Computed values

Task: estimate the r²SCAN result for TiW8 (space group I4/mmm).
Answer: a-axis length 9.514 Å, cell parameter along the c axis 3.165 Å, mass density 17.60 g/cm^3, average nearest-neighbor distance 2.730 Å and shortest nearest-neighbor distance 2.712 Å

Task: estimate the r²SCAN+SOC result for the (11-20) surface of CaPdAgZn (space group R3m) (6.6 Å film).
Answer: γ_surf 0.98 J/m2

Task: estimate the r²SCAN result for the (100) surface of BiSb3Se6 (space group P21/m) (11.4 Å film).
Answer: CBM depth below vacuum 4.42 eV

Q: What does r²SCAN+rVV10 give for the (001) surface of Co4Pt3 (space group I4/mmm) (12.5 Å film) (remark: doubtful: it includes the strain energy of another functional's geometry)?
A: The γ_surf is 2.20 J/m2.

Q: What does MS1 give for K3RbCd2Cl4Br4 (space group Amm2) (remark: doubtful: the cell and its end members may not have kept one structure)?
A: The energy of mixing ΔE_mix (reference states: Rb2CdCl2Br2 and K2CdCl2Br2, both in space group I4/mmm) is 0.888 meV per atom.

Q: What does r²SCAN+SOC give for substitutional titanium on the hafnium site (next to 6 N) in Hf2VCN2 (space group P3m1) (substitution level 1/8) (remark: doubtful: the cells may differ in a second way, such as a distortion that only some of them made, so their differences needn't come from the stated change)?
A: The substitutional energy is -0.12 eV.

Task: estimate the HSEsol result for the (001) surface of RbO4I (space group I41/a) (6.5 Å film).
Answer: CBM depth below vacuum 4.07 eV

Q: What does vdW-DF give for a (11-20)-oriented surface of Ba2MgSn6 (space group P-3m1) (film 6.9 angstroms in thickness)?
A: The average DOS within approximately ±0.2 eV of the Fermi level is 0.551 states/eV per atom.

Q: What does HSE give for substitutional lutetium on the tungsten site in hexagonal WC (substitution level 1/18)?
A: The substitutional energy is 3.82 eV.

Task: estimate the PBEsol+SOC result for Ta2Co6B (space group Fm-3m).
Answer: magnetization M 0.08 μ_B/atom

Q: What does r²SCAN give for a neutral silver vacancy in a sheet of Ag2MoBr6 (supercell of 36 atoms)?
A: The average DOS within approximately ±0.4 eV of the Fermi level is 0.594 states/eV per atom, the spin polarisation in the vicinity of the Fermi level is 65.17 %, the net magnetic moment of the simulation cell (spin only) is 7 μ_B and the largest atomic spin magnetic moment is 2.133 μ_B.

Q: What does HSE give for a (100) slab of Zr4N5 (≈11 Å thick, N → C substitution at the outermost N sites)?
A: The average DOS within approximately ±0.2 eV of the Fermi level is 0.122 states/eV per atom.

Q: What does optB88-vdW give for Y8O3N3 (space group C222)?
A: The average DOS within approximately ±0.4 eV of the Fermi level is 0.527 states/eV per atom.

Q: What does PET-OMat-S (machine-learned potential) give for a neutral Sn vacancy in La5SnGe2 (space group Fmmm) (32-atom cell, from the pure elements)?
A: The E_form is 3.10 eV.

Task: estimate the GGA-PBEsol result for Sc3NiAu2 (space group P-3m1).
Answer: average DOS within approximately ±0.4 eV of the Fermi level 0.782 states/eV per atom

Task: estimate the r²SCAN result for a (110)-oriented surface of Zr4VN4 (space group I4/m) (film 9.8 angstroms in thickness).
Answer: average nearest-neighbor distance 2.106 Å, geometric slab thickness excluding atomic radii 8.586 Å and shortest nearest-neighbor distance 2.029 Å